DFT results

Compound & Space group & System & Theory & Remark & Ionization energy [eV] \\
\hline
trigonal PbSi5C6 & P31m, #157 & (10-10) facet, 4.8 Å film & PBEsol & - & 5.56 \\
trigonal MgCd2SeTe2 & P3m1, #156 & (11-20) facet, 6.8 Å film & PBE & - & 5.49 \\
rhombohedral AgCoO2 & R-3m, #166 & (11-20) facet, 8.5 Å film & r2SCAN & - & 4.78 \\
hexagonal RbMnBr3 & P63/mmc, #194 & (10-10) facet, 19.8 Å film & PBE & - & 4.64 \\
thortveitite-type Sc2Si2O7 & - & (110) facet, 5.1 Å film & PBE & - & 7.08 \\
monoclinic AgAlSSe & Cc, #9 & (010) facet, 4.2 Å film & PBE+D3(BJ) & - & 6.21 \\
orthorhombic ordered Ge0.5Si0.5O2 & C2221, #20 & (110) facet, 10.0 Å film & vdW-DF-cx & - & 8.02 \\
trigonal ordered In0.5Ga0.5Se & P3m1, #156 & ultrathin sheet, 1 layer & LDA & doubtful & 6.01 \\